Simulation summary

PET-OMat-S (machine-learned potential) run on CoNiPdInSb (space group Pmm2), 1 + 1 superlattice finished: bulk modulus = 124 GPa
r2SCAN meta-GGA run on TiNbBi (space group P4/nmm) finished: lattice constant a = 3.614 Å, lattice constant c = 9.063 Å, density = 9.812 g/cm³, mean distance to the nearest neighbour = 2.904 Å, mean distance from Nb to its 10 nearest neighbours = 2.995 Å
MS-B86bl run on TaTiSi2 (space group Pmc21), 2 + 2 superlattice finished: formation energy = -0.56 eV per atom
r2SCAN meta-GGA run on ordered NbMo2.5W2.5 (space group No. 10), SL with (m, n) = (1, 1) finished: mean distance from W to its 8 nearest neighbours = 2.751 Å, mean distance from Mo to its 8 nearest neighbours = 2.750 Å